Task: estimate the HSE06 on r²SCAN geometries result for an In atom (bonded to 6 O; 3.88 Å from the defect) at interstitial H (charge -1; as H on metal; nearest metals Zn at 1.6 Å, Zn at 1.7 Å, In at 2.9 Å, In at 3.3 Å and Zn at 3.6 Å) in a-In-Zn-O (cation ratio In:Zn = 2:1) (remark: such values missed their lab check, which had only other elements; a learned potential made the glass; usually not the lowest form at this charge; includes a lasting rearrangement of the glass).
Answer: ¹¹⁵In quadrupolar coupling constant C_Q 116 MHz

Q: What does LAK on r²SCAN geometries give for an In atom (bonded to 6 O; 3.38 Å from the defect) (the lower in coupling of 2 such) at an O vacancy (charge 0; the missing O was bonded to 2 In and 1 Ga; nearest metals In at 1.7 Å, Ga at 1.9 Å, In at 2.4 Å, In at 3.4 Å and In at 3.4 Å) in a-In-Ga-O (cation ratio In:Ga = 2:1) (remark: such values missed their lab check, which had only other elements; a learned potential made the glass; it may ionize in a larger cell)?
A: The ¹¹⁵In quadrupolar coupling constant C_Q is -56 MHz.

Task: estimate the r²SCAN result for an In atom (bonded to 6 O; 3.53 Å from the defect) at interstitial H (charge -1; as a hydroxyl; nearest metals In at 2.6 Å, In at 3.0 Å, In at 3.0 Å, In at 3.3 Å and In at 3.3 Å) in amorphous In-Zn oxide (In:Zn = 5:1) (remark: such values missed their lab check, which had only other elements; a learned potential made the glass; the structure isn't a minimum in HSE06; it may ionize in a larger cell; metals trap two of the electrons, and in HSE06 such forms are almost never as stable as charge +1; includes a lasting rearrangement of the glass).
Answer: ¹¹⁵In quadrupolar coupling constant C_Q -176 MHz and asymmetry parameter of the nuclear quadrupole interaction 0.60